Calculated properties

We ran r2SCAN meta-GGA on the chromium interstitial in α-quartz silica (space group P3221, #154) (remark: the guest may have taken a host atom's site) and found that its minimum Cr–O interatomic distance in charge state -2 is 1.95 Å.
When the chromium interstitial in antiferroelectric lead zirconate is calculated with r2SCAN meta-GGA (remark: this charge state isn't settled), the minimum Cr–O interatomic distance in charge state +6 is 1.73 Å, the minimum Cr–O interatomic distance in charge state +5 is 1.73 Å, the minimum Cr–O interatomic distance in charge state +4 is 1.84 Å, the minimum Cr–O interatomic distance in charge state +3 is 1.93 Å, the minimum Cr–O interatomic distance in charge state +2 is 1.97 Å and the minimum Cr–O interatomic distance in charge state +1 is 1.98 Å.
When interstitial Cr in HfZrO4 (space group P21) (an ordered alloy) is calculated with DD-RSH-CAM, the minimum Cr–O interatomic distance in charge state -1 is 1.95 Å and the minimum Cr–O interatomic distance in charge state -2 is 1.99 Å.
We ran r2SCAN meta-GGA on the chromium interstitial in ferroelectric lithium niobate (space group R3c, #161) (remark: this charge state isn't settled) and found that its minimum Cr–O interatomic distance in charge state 0 is 2.03 Å.
When the chromium interstitial in inverse spinel zinc orthostannate (space group P4122, #91) is calculated with HSE06 hybrid DFT (remark: this charge state isn't settled), the minimum Cr–O interatomic distance in charge state +4 is 1.72 Å and the minimum Cr–O interatomic distance in charge state +3 is 1.89 Å.